Simulation summary

When the Ru (11-21) grain boundary with S at interstitial site 1 is calculated with HSE06 (our DFT code, on a learned potential's structure, coarse mesh), the segregation energy per defect is -1.17 eV and the boundary energy is 0.23 J/m².

When a Σ3 twist (110) grain boundary in Mo with O in hole 1 is calculated with r²SCAN (our DFT code, on a learned potential's structure, grain ang: 14, mesh ang: 32, relaxed ang: 10), the segregation energy per defect is -1.53 eV.

When the Σ = 11 (332) boundary in iridium with chlorine segregated to both the large-volume and the small-volume substitutional site is calculated with r²SCAN (VASP, on a learned potential's structure, coarse mesh, spin orbit: True), the segregation energy per defect is -2.60 eV.

We ran r²SCAN (our DFT code, on a learned potential's structure, mesh ang: 32) on a (10-15) grain boundary in Ru with C in hole 1 and C in hole 3 and found that its segregation energy per defect is -1.26 eV.

When the Mo Σ13(510) GB with co-segregated interstitial S (site 1) and interstitial O (site 2) is calculated with r2SCAN, the segregation energy per defect is -2.83 eV, the boundary energy is -1.62 J/m², the excess volume is 0.748 Å and the specific resistance is 1.045 fΩ m².

We ran HSE06 (our DFT code, on a learned potential's structure, coarse mesh) on a Σ5(210) grain boundary in Cu with O in hole 2, in a 2-fold cell and found that its segregation energy per defect is -0.98 eV and its boundary energy is 0.31 J/m².

When the Rh Σ3(112) GB with S (site 1) and Cl (site 3) interstitials is calculated with HSE06 (our DFT code, on a learned potential's structure, mesh ang: 21), the segregation energy per defect is -1.12 eV and the boundary energy is -0.99 J/m².

We ran r2SCAN on a Σ5(310) grain boundary in Ir with B in hole 1 and C in hole 2 and found that its segregation energy per defect is -1.73 eV, its boundary energy is -0.67 J/m², its excess volume is 0.704 Å and its specific resistance is 0.826 fΩ m².